Simulation summary

Within r2SCAN+rVV10, AgAsSe3F6 in #12 is found to have a hole mass (normal to the ab plane) of 1.7 m_e, a hole mass (along b) of 9.5 m_e and a hole mass (along a) of 21 m_e.
Na3Ca2TaS6 in C2/m was studied in r²SCAN, where its hole mass (along a) equals 0.86 m_e, its hole mass (along b) equals 0.94 m_e and its hole mass (normal to the ab plane) equals 2.3 m_e.
FrIrF6 in #12 was studied in r²SCAN, where its hole mass (at 14° from c) equals 13 m_e and its hole mass (along b) equals 17 m_e.
NaMg2(SO3)2(OH)·H2O in P-1 was studied in r2SCAN+rVV10, where its hole mass (at 2° from [111]) equals 1.3 m_e, its hole mass (at 11° from a) equals 10 m_e and its hole mass (at 15° from [01−1]) equals 43 m_e.
SrNi(SO4)2 in #148 was studied in r2SCAN+U, where its hole mass (in the ab plane) equals 2.3 m_e.
Ni3CoF8 in C222 was studied in r2SCAN+U, where its hole mass (along c) equals 31 m_e.
Within r2SCAN+rVV10, C8H20NiO8 in #2 is found to have a hole mass (at 2° from a) of 38 m_e.
Within r²SCAN, BaSm2PdO5 in P4/mbm is found to have a hole mass (in the ab plane) of 4.0 m_e and a hole mass (along c) of 3.1 m_e.
Within r²SCAN, La4PrN5 in #71 is found to have a hole mass (along b) of 0.37 m_e, a hole mass (along a) of 1.2 m_e and a hole mass (along c) of 1.4 m_e.
CsWBr6 in R3m was studied in r2SCAN+U+rVV10, where its hole mass (in the ab plane) equals 3.5 m_e and its hole mass (along c) equals 4.9 m_e.
Within r2SCAN+rVV10, C5H16Cl2MgO9P2 in #2 is found to have a hole mass (at 8° from c) of 10 m_e and a hole mass (at 16° from the normal to the ac plane) of 35 m_e.
MgCr2F12 in #2 was studied in r2SCAN+U+rVV10, where its hole mass (at 17° from the normal to the bc plane) equals 7.7 m_e, its hole mass (at 8° from [011]) equals 11 m_e and its hole mass (at 13° from [11−1]) equals 45 m_e.
Within r2SCAN+U, HgMnO3 in #2 is found to have a hole mass (at 13° from c) of 3.4 m_e, a hole mass (at 19° from b) of 5.7 m_e and a hole mass (at 5° from the normal to the bc plane) of 6.0 m_e.
zirconium diselenide in #186 was studied in r2SCAN+rVV10, where its hole mass (in the ab plane) equals 0.74 m_e and its hole mass (along c) equals 0.38 m_e.
Within r2SCAN+rVV10, C10H11Cl2NO2 in Pc is found to have a hole mass (along b) of 1.5 m_e, a hole mass (at 3° from a) of 2.1 m_e and a hole mass (at 3° from the normal to the ab plane) of 13 m_e.
Ba5Te4Se in #71 was studied in r2SCAN+rVV10, where its hole mass (along b) equals 0.59 m_e, its hole mass (along a) equals 0.72 m_e and its hole mass (along c) equals 0.88 m_e.